Computed values

With RPBE//rev-vdW-DF2, we obtain for the reaction Ru(acac)2(CO)2(g) + 1/3 CH3CH(CH3)OH(g) → Ru(s) + Hacac(g) + 1/3 CH3C(CH3)O(g) + 10/3 CH2CO(g) + 1/3 CO2(g) (Hacac: acetylacetone (enol), acac: acetylacetonate) (remark: this method missed its lab check, putting depositions too far uphill) an electronic reaction energy of 3.69 eV, a reaction free energy with each gas at 1 bar (200 °C) of 0.29 eV, a reaction free energy with each gas at 1 bar (300 °C) of -0.33 eV and a reaction free energy with each gas at 1 bar (400 °C) of -0.94 eV. With optB88-vdW//rev-vdW-DF2, we obtain for conversion of one Mo(CH2CHCH2)4(g) with 12 O2(g) to Mo(s), releasing 12 CO2(g) and 10 H2(g) (remark: this method missed its lab check, putting depositions too far uphill) an electronic reaction energy of -48.01 eV, a reaction free energy with each gas at 1 bar (200 °C) of -54.58 eV, a reaction free energy with each gas at 1 bar (300 °C) of -55.64 eV and a reaction free energy with each gas at 1 bar (400 °C) of -56.73 eV.